Compound & Symmetry & Method & Result \\
\hline
LiSCN & C2/m & r2SCAN+rVV10 & static dielectric constant 4.4 \\
K2AgSb & R3m, no. 160 & r2SCAN+rVV10 & magnetic moment 0.00 μB per atom \\
Gd3Co7Ni2B6 & Cmmm & a learned potential, quasi-harmonic to first order, on a structure that the potential relaxed and DFT didn't & thermal expansion along c at 300 K by a learned potential 13.4 10⁻⁶/K \\
Rb4TiO4 & I-4, no. 82 & hybrid DFT (HSE06) & calculated least direct gap 3.72 eV \\